{"formula": "GeSi2", "sg": "No. 164", "xc": "r²SCAN+rVV10", "magnetic moment per atom [μB per atom]": 0.00}
{"formula": "Mn6Ti5Ge7O30", "sg": "No. 2", "xc": "HSE06, on the structure from r²SCAN+U, of the electrons alone, at long wavelengths", "birefringence magnitude": 0.112}
{"formula": "CoZnIn2", "sg": "P42/mnm", "xc": "r²SCAN", "E_f [eV atom⁻¹]": -0.04}
{"formula": "K3Zn7TlSn6Sb10", "sg": "No. 161", "case": "temperature: 300", "xc": "r²SCAN", "largest eigenvalue of κ_lat (r2SCAN, phonon BTE, T = 300 K) [W m⁻¹ K⁻¹]": 0.31, "r2SCAN-BTE orientationally averaged lattice thermal conductivity at room temperature in the isotopically pure limit [W m⁻¹ K⁻¹]": 0.31, "r2SCAN BTE 4ph share of heat-carrying phonon scattering at room temperature [%]": 26.0, "thermal-conductivity-weighted median phonon mean free path at room temperature from r2SCAN BTE calculations [nm]": 3.9, "phononic thermal conductivity κ_ph parallel to the crystallographic a axis at room temperature from the BTE at the r2SCAN level [W m⁻¹ K⁻¹]": 0.30, "component of the lattice thermal conductivity tensor along b at room temperature (DFT-r2SCAN, BTE) [W m⁻¹ K⁻¹]": 0.30}
{"formula": "ScFe3Co4", "sg": "Im-3m", "xc": "r²SCAN", "theoretical density [g/cm3]": 7.60, "energy above the lowest-energy combination of other phases [meV/atom]": 54, "cohesive energy E_c [eV atom⁻¹]": 4.79, "total density of states (TDOS) at E_F [per eV per atom]": 0.26}
{"formula": "Pt2TiO6", "sg": "No. 136", "case": "temperature: 300", "xc": "Boltzmann equation in the hybrid HSE06", "average lattice thermal conductivity at room temperature (HSE06) [W m⁻¹ K⁻¹]": 33.8, "lattice thermal conductivity along the least conductive direction at room temperature (BTE, HSE06) [W m⁻¹ K⁻¹]": 30.49, "highest-to-lowest directional ratio of lattice thermal conductivity κ_l at room temperature obtained by solving the BTE with HSE06": 1.33, "HSE06 mean relative line width of the phonon modes at room temperature from the Peierls-Boltzmann equation [%]": 0.73, "coherence fraction κ_C/κ_L at room temperature (HSE06, BTE) [%]": 1.09}
{"formula": "Ba5PdHf4O14", "sg": "P4/m", "xc": "r²SCAN+rVV10", "shear modulus of elasticity [GPa]": 96, "Young's modulus [GPa]": 241}
{"formula": "CdZnInOF5", "sg": "No. 33", "xc": "r²SCAN+rVV10", "theoretical density [g/cm3]": 5.85, "energy above the lowest-energy combination of other phases [meV/atom]": 53, "cohesive energy E_c [eV atom⁻¹]": 3.89}